crystal, case, method, remark, length of the new N-H bond in the product [Å]
a-Si3N4 with 4.3 NH2/nm² and 4.3 NH/nm², "etch step (*N)SiF3 + HF(g) + NH3(g) → *NH + NH3(g) + SiF4(g) (HF breaking the last Si-N back bond, with NH3 as the proton's relay; once the site has reacted with 2 HF; the site also has a dative bond to *NH2), target Si starting with three Si–F bonds (1.61, 1.61, 1.63 Å) and two Si–N bonds (1.73, 2.15 Å), 1.73 Å bond severed, in-plane cell area 1.16 nm²", r²SCAN+rVV10, "its edge-sharing tetrahedra may be unusually reactive; one patch of a glass that a learned potential made; one site of one small amorphous model; the surface is metastable, as it has a lower form", 1.02